Computed values

We ran r²SCAN on Sr3Ga3Ge2TaO14(10-10) surface (P321) and found that its E_surf is 0.99 J/m2.
When Ca3CdTi8F40(011) surface (Cm) is calculated with r²SCAN, the E_surf is 0.25 J/m2.
When Mg2In(10-10) surface (P-62m) is calculated with r²SCAN, the E_surf is 0.66 J/m2.
When AgCu16Hg8Si7Te24S8(11-1) surface (Cm) is calculated with r²SCAN+rVV10, the E_surf is 0.47 J/m2.
When TiRh3(100) surface (Pm-3m) is calculated with r²SCAN, the E_surf is 2.59 J/m2.
We ran r²SCAN+rVV10 on Pb2Te3(001) surface (C2/c) and found that its E_surf is 0.37 J/m2.
We ran r²SCAN+rVV10 on CsP5(010) surface (Pmc2_1) and found that its E_surf is 0.23 J/m2.
When Zr3GaO(131) surface (Cmcm) is calculated with LDA, the E_surf is 1.98 J/m2.
We ran r²SCAN on Tb3Cu2Ge4(110) surface (C2/m) and found that its E_surf is 1.24 J/m2.
We ran r²SCAN on α-ThSi2-type LaSi2(001) surface and found that its E_surf is 0.90 J/m2.
When the (01-13) surface of CrNi3Sb4 (P-3m1) is calculated with r²SCAN, the E_surf is 0.92 J/m2.
When MnRh3(110) surface (Pm-3m) is calculated with r²SCAN+rVV10, the E_surf is 2.71 J/m2.
When SrCuBi(10-12) surface (P6_3/mmc) is calculated with r²SCAN, the E_surf is 0.66 J/m2.
We ran r²SCAN+rVV10 on Sc2ZrO(100) surface (Cmmm) and found that its E_surf is 1.48 J/m2.
We ran r²SCAN on CuMg2InSe4(20-1) surface (Cm) and found that its E_surf is 0.44 J/m2.
When the (213) surface of TiFePt2 (I4/mmm) is calculated with r²SCAN, the E_surf is 2.38 J/m2.